Calculated properties

An O atom (bonded to 2 In and 1 Ga; 2.49 Å from the defect) at interstitial H (charge -1; as H on metal; nearest metals Zn at 1.7 Å, Zn at 1.7 Å, Ga at 2.2 Å, In at 2.8 Å and In at 3.0 Å) in amorphous form of InGaZnO4 was studied in DFT (r2SCAN) (remark: not checked against measurements; a learned potential made the glass; usually not the lowest form at this charge; without the cell's charged background, about 0.2 eV higher per unit of positive charge; with the core hole its sign may differ), where its O 1s BE shift (initial state only) vs. mean O BE of the defect-free film equals -0.79 eV and its O 1s BE shift (initial state only, same atom, defective minus pristine) equals -0.23 eV.